Simulation summary

crystal, space group, case, theory, result
BaLi2, P6/mmm, on the lattice of BaAu2, GGA-PBEsol, density of states within about 0.2 eV of the Fermi energy 0.751 states/eV per atom; mean magnitude of the group velocity on the Fermi surface 3.846 10⁵ m/s
Be3InPBi2, P-6m2, -, LAK, density of states within about 0.2 eV of the Fermi energy 0.351 states/eV per atom
NbTiPb2O6, "P4/mmm, #123", constrained to the Pb2TiVO6 lattice, PBE+rVV10L, density of states within about 0.2 eV of the Fermi energy 0.201 states/eV per atom
Ni3TeP3Cl3, R3, -1.6% uniaxial strain along [0001], PBE+D3(BJ), density of states within about 0.2 eV of the Fermi energy 0.641 states/eV per atom; strain energy per atom 0.504 meV atom⁻¹; applied uniaxial stress (σ > 0 for tension) -0.489 GPa